Simulation summary

| Crystal | System | Method | Remark | Result |
|---|---|---|---|---|
| gaseous (benzene)(1,3-cyclohexadiene)ruthenium (Ru(C6H6)(chd)) | C atom (bonded to H, 2 C and Ru; C-C 1.42 to 1.43 Å, C-Ru 2.13 Å; one of 2 alike), isolated molecule | PBEsol ΔSCF on r2SCAN+rVV10 geometries | its lab check passed, but lacked some of these elements | C 1s binding energy (referenced to the vacuum level, calibrated to one measured line) 289.85 eV; shift in C 1s core ionisation energy relative to carbon attached to 4 H in CH4 gas -0.99 eV |
| bare Ge(100), with buckled dimers (p(2×2)) | C atom (bonded to 3 H and Si; one of 3 alike) of intact adsorbed SiMe3(NMe2), coverage 0.78 per nm² | PBEsol ΔSCF on r2SCAN+rVV10 geometries | its lab check passed, but had no case like this | BE(C 1s) relative to E_vac of the surface prior to adsorption (single-line experimental calibration) 289.47 eV |
| OH-terminated amorphous SiO2 (4.1 OH nm⁻²) | C atom (in C6H16NSi; bonded to 3 H and C; one of 2 alike) of the adsorbed product of the step O-H* + SiMe3(NEt2) → O-SiMe2(NEt2)* + CH4, surface concentration Γ = 0.69 nm⁻² | r2SCAN ΔSCF on r2SCAN+rVV10 geometries | its lab check passed, but had no case like this; one small patch, and a learned potential made the glass; the surface is metastable, as it has a lower form; the product may have lower forms | BE(C 1s) relative to E_vac of the surface prior to adsorption (single-line experimental calibration) 290.05 eV |
| p(2×2) asymmetric-dimer reconstruction of clean Si(100) | C atom (bonded to 3 H and Si; one of 6 alike) of intact adsorbed SiMe3(NHSiMe3), surface concentration Γ = 0.85 nm⁻² | r2SCAN ΔSCF on r2SCAN+rVV10 geometries | its lab check passed, but had no case like this; at best metastable, as a reacted form is lower | BE(C 1s) relative to E_vac of the surface prior to adsorption (single-line experimental calibration) 289.42 eV |
| OH-terminated amorphous Al2O3 (7.2 OH nm⁻²) | C atom (bonded to 3 H and Si; one of 3 alike) of intact adsorbed SiMe3(OEt), surface concentration Γ = 0.90 nm⁻² | PBEsol ΔSCF on r2SCAN+rVV10 geometries | its lab check passed, but had no case like this; one small patch, and a learned potential made the glass; the surface is metastable, as it has a lower form | BE(C 1s) relative to E_vac of the surface prior to adsorption (single-line experimental calibration) 289.79 eV |
| clean (010)-oriented NiSi surface (Pnma convention, b shorter than a and c) | C atom (in CH3; bonded to 3 H, and to Si of the surface) of reacted Pt(MeCp)Me3 (split into C8H13Pt (on Si) and CH3 (on Si)), surface concentration Γ = 0.89 nm⁻² | r2SCAN ΔSCF on r2SCAN+rVV10 geometries | its lab check passed, but had no case like this; the thin slab distorts; the surface is metastable, as it has a lower form; other products may be lower | C 1s BE (vs. EF, one-point calibration to experiment) 283.63 eV |
| pristine NiAl(110) | C atom (bonded to H and 2 C, and to Ni of the surface) of intact adsorbed hexafluoroacetylacetone (enol), surface concentration Γ = 1.08 nm⁻² | RPBE ΔSCF on r2SCAN+rVV10 geometries | its lab check passed, but had no case like this | C 1s BE (vs. EF, one-point calibration to experiment) 284.56 eV |
| clean C54 TiSi2(001) surface | C atom (bonded to H and 2 C, and to Ti of the surface; one of 3 alike) of intact adsorbed Pt(MeCp)Me3, surface concentration Γ = 0.64 nm⁻² | PBEsol ΔSCF on r2SCAN+rVV10 geometries | its lab check passed, but had no case like this; the thin slab distorts; the surface is metastable, as it has a lower form; partly dissociated, with a bond stretched by over 18%; at best metastable, as a reacted form is lower | C 1s BE (vs. EF, one-point calibration to experiment) 284.49 eV |